First-principles data

formula  case  method  remark  trap energy ET − EV for the 0/-2 transition, with EV of 4H-SiC [eV]
C_Si defect near the polar-face SiO2/4H-SiC interface  0.8 Å deep in 4H-SiC, interface 1, Si-face (0001) 4H-SiC/SiO2  HISS  one site in one model; the same calculation in HSE06 missed its lab check  3.45